Computed values

A surface Cu atom (bonded to 9 Cu, and to Sb of the adsorbate; level with the adsorbate-free surface's top heavy atom; one of 3 alike) beside reacted SbBr3 (split into Sb (on Cu) and 3 × Br (on Cu)) on adsorbate-free Cu(111) (coverage 1.14 × 10¹⁴ cm⁻²) was studied in r2SCAN ΔSCF on r2SCAN+rVV10 geometries (remark: its lab check passed, but had no case like this; other products may be lower), where its core-level Cu 2p3/2 binding energy (from the Fermi level, calibrated to one measured line) equals 932.89 eV, its core-level Cu 2p3/2 binding-energy shift (relative to the substrate's own line) equals 0.09 eV, its initial-state part of the Cu 2p3/2 shift (relative to the substrate's own line) equals 0.14 eV and its final-state (screening) part of the Cu 2p3/2 shift (relative to the substrate's own line) equals -0.05 eV.